First-principles data

r2SCAN ΔSCF predicts that Cl on Se's site next to a vacancy of Se in 2H-WSe2 [P63/mmc] (2H polytype, at the measured lattice, charge +1, atom: Cl with 3 W at 2.43 Å, part of the defect) (remark: such values missed their lab check, which had only other elements) has a ΔEB(Cl 2p) relative to Cl_Se (q = +1) of 0.00 eV, an initial-state Cl 2p binding-energy shift with respect to the Cl_Se defect with charge +1 of 0.01 eV and a final-state contribution to the Cl 2p core-level shift relative to Cl on the Se site in charge state +1 of -0.01 eV.
r2SCAN ΔSCF gives Cl on O's site next to interstitial H in α-Al2O3 [R-3c] (charge 0, atom: Cl with 4 Al at 2.14 to 2.38 Å and 7 O at 2.64 to 2.76 Å, part of the defect) (remark: such values missed their lab check, which had only other elements) a ΔEB(Cl 2p) relative to Cl_O (q = +1) of -0.55 eV, an initial-state Cl 2p binding-energy shift with respect to the Cl_O defect with charge +1 of -0.52 eV and a final-state contribution to the Cl 2p core-level shift relative to Cl on the O site in charge state +1 of -0.03 eV.
PBEsol ΔSCF on r2SCAN geometries predicts that the fluorine–chlorine complex (Fᵢ–Cl_O) in monoclinic O₂Zr (charge 0, on the O site with 3 Zr at 2.05 to 2.16 Å, atom: Cl with 4 Zr at 2.48 to 2.90 Å, 1 F at 2.54 Å and 9 O at 2.55 to 3.02 Å, part of the defect) (remark: such values missed their lab check, which had only other elements) has a ΔEB(Cl 2p) relative to Cl_O (q = +1) of -0.48 eV.